Simulation summary

Task: estimate the DFT-HSE06 result for O4 W1 Y1 (Cmmm) (-3% biaxial strain in the (001) plane, other dimensions held).
Answer: calculated VBM–CBM gap 0.00 eV